According to GFN1-xTB (tight binding), Si3CGe2 (space group P3m1) (-3% biaxial strain in the (0001) plane) has a V/N of 18 Å3/atom. At the SevenNet-l3i5 (machine-learned potential) level, SnOSe (space group P213) shows a lowest zone-center optical phonon frequency (negative if imaginary) of 70.18 1/cm. According to EAM (force field), Co2NiAl (space group I4/mmm) has a V/N of 12 Å3/atom. According to DFT (LDA), In₂O (space group Pn3̄m) (remark: doubtful) has an elastic stiffness constant C11 of 82.47 GPa and an elastic stiffness constant C12 of 54.91 GPa. At the DFT-PBEsol level, Ba₂FeNbO₆ (space group P4/mmm) (+1.2% uniaxial deformation along [001]) (remark: not the ground state) shows a V/N of 13 Å3/atom. According to DFT (LDA), Y6SiC2Pb (space group P4/mmm) has a ρ_calc of 6.105 g cm⁻³, an average nearest-neighbor distance of 2.569 Å, a length of lattice vector a of 4.759 Å, a unit cell dimension c of 9.521 Å and a ⟨d⟩ from the Si site to its 12 NNs of 3.321 Å. At the r2SCAN+rVV10 level, SnGe₂Sb₂Te₆ (space group R3m) shows a length of lattice vector a of 4.256 Å, a unit cell dimension c of 64.53 Å, a ρ_calc of 6.266 g cm⁻³ and an average nearest-neighbor distance of 2.942 Å. According to DFT-r2SCAN, Hf2CN (space group R-3m) (+1% biaxial strain in the (11-20) plane) has a V/N of 12 Å3/atom. At the DFT-PBEsol level, B11 TiAg (-1.5% uniaxial deformation along [100]) shows a DOS near EF (about ±0.2 eV) of 0.517 states/eV per atom, a ⟨vF⟩ of 3.553 10⁵ m/s, an energy difference ΔE with respect to the unstrained lattice of 2.174 meV/atom and a uniaxial tensile stress (negative in compression) of -2.412 GPa. At the DFT-r2SCAN level, Zn₂SiGeP₄ (space group Pc) ((010)-plane biaxial strain: +2.4%) shows a length of lattice vector a of 6.399 Å, a lattice parameter b of 6.440 Å, a unit cell dimension c of 10.09 Å, a ρ_calc of 3.671 g cm⁻³, an average nearest-neighbor distance of 2.303 Å and a minimum distance from Ge to its nearest neighbors of 2.336 Å. At the DFT (LDA) level, CaCeCuO₄ (space group Aem2) ((001)-plane biaxial strain: +1%) shows a maximum first-shell Ca–neighbour separation r_max of 2.665 Å and an εzz (z normal to the (001) plane) of -0.919 %. At the DFT-PBEsol level, scheelite ThGeO₄ ((001)-plane biaxial strain: -0.75%) shows an energy difference ΔE with respect to the unstrained lattice of 1.363 meV/atom and a direction-averaged in-plane stress σip (positive for tension) of -2.332 GPa.